First-principles data

DFT-HSE06 run on GdBi3O6 [C2/c] finished: calculated band gap = 3.8 eV
an optimally tuned hybrid with spin-orbit coupling run on CdAs2 [I4122] finished: calculated band gap = 0.9 eV; vs measured: band gap = 1.0 eV (approximate value, crystalline)